We ran HSE06 on diffusion of the Cu_Zn-V_Zn complex in zinc-blende ZnS (F-43m, no. 216) (path: the lowest for long-range travel, charge -3) (remark: the pair may not be bound; not checked against measurements) and found that its lowest principal component of the activation elastic dipole tensor, transition state minus the orientation average of the ground state (positive if the crystal expands) is -3.7 eV, its intermediate principal component of the activation elastic dipole, saddle point minus orientation-averaged ground state (positive if it expands the crystal) is -0.9 eV and its ΔP_max, largest principal elastic dipole of the transition state after subtracting the orientation-averaged ground-state dipole (positive for dilatation of the crystal) is 2.8 eV. When an In atom (bonded to 6 O; 3.96 Å from the defect) at an O vacancy with one H 4.0 Å away (charge -1; as H on metal; the missing O was bonded to 1 In, 1 Ga and 1 Zn; the metals nearest to the vacant site are Ga at 1.4 Å, In at 1.7 Å, Zn at 2.2 Å, Zn at 3.3 Å and In at 3.5 Å) in amorphous InGaZnO4 is calculated with LAK on r2SCAN geometries (remark: such values missed their lab check, which had only other elements; a learned potential made the glass; metals trap two of the electrons, and in HSE06 such forms are almost never as stable as charge +1), the indium-115 quadrupolar coupling C_Q is -144 MHz. When the reaction O-H* + AlCl3 → O-AlCl2* + HCl (first ligand exchange) on hydroxylated monoclinic HfO2 (-111) with terminal OH, bridging OH and H2O densities of 2.3, 2.3 and 2.3 nm⁻² respectively (1.31 nm² surface cell) is calculated with HSE06-D3(BJ)//r2SCAN+rVV10 (remark: not checked against measurements; includes a rearrangement of the surface; other bonds change too), the energy of adsorption of the unreacted species (exothermic taken as negative) is -3.19 eV. When the dissociation of adsorbed CoH(PF3)4 into adsorbed CoH(PF3)3 and PF3 on the Co/Si-terminated CoSi(100) surface bearing 3.8 I atoms per nm² (1.56 nm² surface supercell) is calculated with harmonic transition-state theory on RPBE//rev-vdW-DF2 (remark: the search may have missed a lower arrangement of the layer; may be too fast, as any rise to the separated fragments isn't counted), the base-10 logarithm of the reaction probability per incident gas molecule at 300 °C, if not blocked by the layer is -32.4. We ran PBEsol on HSE06 geometries on the Zr–Zr complex (Zr_Al–Zr_Al) in corundum (Al2O3) (charge -1, spin 1/2, about Ci symmetry, nucleus: Al with 6 O at 1.74 to 2.05 Å, 3.33 Å from the atom with the most spin, mean of 2 alike) and found that its aluminum-27 nuclear quadrupole coupling eQV_zz/h is -9.80 MHz and its Voronoi atomic spin population ρ is 0.003 electrons. When the reaction Ti(NMe2)4 → Ti(NMe2)3* + NMe2* (dissociative adsorption) on bare Ge(100), with buckled dimers (p(2×2)) (surface cell area 1.28 nm²) is calculated with r2SCAN+rVV10 (remark: the saddle covers only a later part of the step), the zero-point vibrational energy (ZPVE) correction to the TS energy, relative to the separated reactants is 0.05 eV. When the etch step *Pd + *Cl → PdCl(g) (the Pd is an adatom, and takes Cl from the terrace) on Pd(111) with its terrace covered by 1.0 Cl per nm² (surface unit cell of 1.05 nm²) is calculated with r2SCAN+rVV10 (remark: not checked against measurements; r2SCAN+rVV10's magnetism here may be an artefact), the reaction energy excluding product desorption is 0.05 eV and the E(adsorbed product, lowest form found) − E(reactant state) is -0.04 eV. When the reaction NH2* + H* → NH3(g) (recombinative desorption) at two neighbouring top atoms (In-NH2 and In-H) on otherwise H-covered InN(0001) (H on three top atoms in four, 1.30 nm² cell) is calculated with rev-vdW-DF2//r2SCAN+rVV10 (remark: not checked against measurements; the surface rearranged as it relaxed), the reaction energy including product desorption is 0.92 eV. We ran HSE06 on r2SCAN+rVV10 geometries on a PtSSe monolayer on a GaS monolayer in AbbA BcA stacking, with PtSSe ordered Se-Pt-S from the bottom (anion positions in capital letters, lowest plane first, strained to remove the lattice mismatch) (remark: not checked against measurements) and found that its calculated band gap E_g is 2.3 eV. When a surface W atom (bonded to 2 O and 10 W, and to N of the adsorbate; 1.1 Å below the adsorbate-free surface's top heavy atom) beside the adsorbed product of the step N2H4 → NHNH2* + H* (N2H4 dissociates at a bond to H) on W(110) surface with a 1/2 ML (2×1) oxygen overlayer in threefold sites (θ = 0.88 nm⁻²) is calculated with RPBE ΔSCF on r2SCAN+rVV10 geometries (remark: its lab check passed, but had no case like this; the product may have lower forms), the BE(W 4f7/2) relative to the Fermi edge with single-line experimental calibration is 31.81 eV and the XPS chemical shift of W 4f7/2 from the substrate component is 0.42 eV. We ran HSE06 on r2SCAN geometries on an O atom (bonded to 3 Ga; 2.57 Å from the defect) at an O vacancy holding two H (charge 0; as two H on metals; the missing O was bonded to 3 Ga; nearest metals Ga at 2.0 Å, Ga at 2.1 Å, Ga at 2.5 Å, Ga at 3.4 Å and In at 3.5 Å) in amorphous In-Ga-O with In:Ga = 1:5 (remark: such values missed their lab check; a learned potential made the glass) and found that its ¹⁷O quadrupole coupling constant (C_Q) is 5.69 MHz. We ran RPBE-D3//r2SCAN+rVV10 on AlMe2(OiPr) adsorbed on bare β-Ga2O3(010) (not dissociated, surface concentration 0.73E14 cm-2) (remark: not checked against measurements; counts from the monomer, though the vapour can be largely dimers; the surface is metastable, as it has a lower form; at best metastable, as a reacted form is lower in r2SCAN+rVV10) and found that its E_slab+ads − E_slab − E_ads,free is -3.52 eV. We ran r2SCAN+rVV10 on the 10-cation-layer free-standing (11-20) slab of hexagonal wurtzite GaN (P63mc) (double-sided H2O adsorption, 3 per side per 29 Å² cell) (remark: not checked against measurements) and found that its mean bond length of NH bound to 3 cations (inside the film) is 1.95 Å and its mean Bader charge of NH bound to 3 cations (inside the film) is -1.09 e. We ran r2SCAN+rVV10 on ZrCl4 on the bare gold (111) surface (not dissociated, surface concentration 0.86E14 cm-2) (remark: the real surface's reconstruction is left out) and found that its shortest bond from adsorbate Zr to surface Au is 2.83 Å, its shortest bond from adsorbate Cl to surface Au is 2.65 Å and its maximum adsorption-induced Zr–Cl bond length change is 0.162 Å. We ran binary-encounter-Bethe (BEB) theory on G0W0 levels//ωB97X-D3(BJ) on gaseous AlMe3(AsH3) (name: (arsine)trimethylaluminium) (remark: not checked against measurements) and found that its electron energy E_max at peak ionization cross section is 64 eV. We ran GGA-PBEsol on Ru2Al3 (I4/mmm) (Os2Al3-type structure, in shear on (001) along [010], other stresses relaxed) (remark: the same calculation in r2SCAN missed its lab check) and found that its ideal shear strength (ISS) taken as the first peak in true stress is 16.9 GPa. We ran PBEsol ΔSCF on HSE06 geometries on an N atom (bonded to 2 H at 1.03 to 1.04 Å and 2 Si at 1.82 to 1.83 Å; bonded to the added H; 3.0 Å into the amorphous Si3N4 from the interface) at interstitial H (charge +1; 3.3 Å into the amorphous Si3N4 from the interface) in a stack of Si3N4/Si(111) (remark: atoms' shifts narrowly missed their lab check; one small model of the interface) and found that its N 1s binding energy shift relative to the average inside the defect-free amorphous Si3N4 is 2.74 eV, its initial-state contribution to the N 1s core-level shift relative to the mean line position inside defect-free amorphous Si3N4 is 2.32 eV and its N 1s binding energy shift arising from final-state effects, relative to the average line inside the amorphous Si3N4 in the absence of the defect is 0.42 eV. We ran r²SCAN on an H atom (neighbours In at 1.86 Å (which has 5 O), In at 1.93 Å (5 O); nearest O at 2.47 and 2.51 Å) at an O vacancy with one H 3.3 Å away (charge 0; as H on metal; the missing O was bonded to 3 In; the metals nearest to the vacant site are In at 1.6 Å, In at 2.1 Å, In at 2.4 Å, In at 3.1 Å and In at 3.8 Å) in amorphous In2O3 (remark: a learned potential made the glass; this form is never the stable one in HSE06) and found that its s contribution to the local spin moment in the PAW sphere is 0.003 electrons. We ran PBEsol at r2SCAN's lattice on N on O's site next to a vacancy of O in Cu2O (Pn-3m) (charge 0, Cs but nearly C2v symmetry, local vibrational mode: the highest of 3) (remark: its lab check passed, but had no case like this) and found that its harmonic frequency ω is 695 1/cm. We ran r2SCAN+rVV10 on the band of the antisymmetric deformation of CH3 bonded to N (4 modes per cell) at the reacting site before the step O-Hf(C5H5)(NMe2)(OH)* + H2O → O-Hf(C5H5)(OH)2* + HNMe2 (earlier: HfCp(NMe2)3 binds at O-H and loses NMe2 as HNMe2, then H2O replaces the grafted group's NMe2 with OH, releasing HNMe2) on hydroxylated α-cristobalite SiO2(101) (single silanols, 4.9 OH/nm²) (1.6 nm² supercell) (remark: such values missed their lab check in r2SCAN+rVV10) and found that its intensity-weighted mean harmonic frequency is 1483 1/cm and its harmonic wavenumber with deuterium substituted for hydrogen is 1068 1/cm. When Hf diffusion by exchange with a vacancy in hexagonal NbSi2 (P6222, no. 180) (substitutional on the Nb site, paired with a Nb vacancy, chemical potentials limited by the elemental phases or spontaneous vacancy formation, competing compounds neglected) is calculated with optB86b-vdW on r2SCAN geometries (remark: the same calculation in r2SCAN missed its lab check; an upper bound; diffusion in real samples may be far faster), the activation energy of diffusion with equilibrium vacancies, Nb-rich is 8.28 eV and the activation energy of diffusion with equilibrium vacancies, Si-rich is 6.68 eV. We ran LAK on r2SCAN+rVV10 geometries on γ-InSe (R3m) with 3.12 at.% of the In sublattice occupied by Si (5.3×10^20 cm^-3) (bulk layered host, neutral dopants in periodic supercell geometry at the site neighboring 3 Se and 1 In (top half of the layer in z), lattice held at undoped r2SCAN+rVV10 values, site sym. 3m, w/o SOC) (remark: not checked against measurements) and found that its calculated E_g (undoped host) is 1.150 eV. We ran ωB97M-V/C-PCM//B3LYP-D4 on the aqueous oxidation of the Ge-Ge bond of GeH3-GeH3 (a cluster model of germanium) by H2O2 with HF (one-step oxidation mechanism, with 3 additional explicit waters, etchant as a preformed complex at 1 M) (remark: this method missed its lab check) and found that its Gibbs free energy of the reactant complex relative to the separated reactants at 25 °C is 41.2 kJ mol⁻¹ and its product-complex free energy at 25 °C, referenced to the free reactants is -328.1 kJ mol⁻¹. When Y substituting for vanadium in trigonal V2N (P-31m, no. 162) is calculated with r²SCAN, the net Bader charge of yttrium is 1.40 e, the atomic magnetic moment of yttrium is 0 μ_B, the defect relaxation volume is 11.6 Å^3, the shortest Y-N interatomic distance is 2.17 Å and the shortest Y-V interatomic distance is 2.80 Å.